{"formula": "180° (010) wall between ferroelectric domains of Pca21 orthorhombic ZrO2", "case": "with the tetragonal pattern reversed and the polar layers in register, which is locally Pbca, at -2% biaxial strain across the polar axis", "xc": "r2SCAN+rVV10", "mean bond length dav of Zr away from the domain wall [angstrom]": 2.143, "Zr mean bond length (domain wall) [angstrom]": 2.141, "mean Zr bond length at the transition state for domain-wall motion [angstrom]": 2.178}
{"formula": "Zr-substituted anatase TiO2 (3 Zr on Ti sites per 8 formula units)", "case": "one quasi-random cell, stress-free, space group P2", "xc": "r2SCAN+rVV10", "remark": "not checked against measurements", "mean distance between zirconium and its coordinating neighbours [angstrom]": 2.072, "effective co-ordination number of zirconium": 6, "mean distance between titanium and its coordinating neighbours [angstrom]": 1.956, "effective co-ordination number of titanium": 5.8}